Q: What does PBEsol give for SrPd₂Be₂ (I4/mmm) (wavelength: 633, thickness: 10)?
A: The smallest principal plasma frequency ħω_p is 3.90 eV, the middle principal plasma frequency normalised by the highest is 0.92, the optical reflectivity at a wavelength of 633 nm is 67 %, the quasi-static Q_LSPR (−ε_1/ε_2) at 633 nm is 0.70, the L* is 82 and the red–green coordinate a* is 0.00.

Task: estimate the r²SCAN+rVV10 result for RbYI₃ (P6₃22).
Answer: smallest principal plasma frequency ħω_p 0.57 eV and flat-surface absorptance averaged over the solar spectrum 81 %